Simulation summary

rev-vdW-DF2 gives WTaN2 in P-6, #174 a calculated band gap of 0.00 eV.
r2SCANh gives ordered Sc0.5In0.5N in P-6m2, #187 (+3.6% uniaxial strain along [0001]) a calculated band gap of 1.45 eV.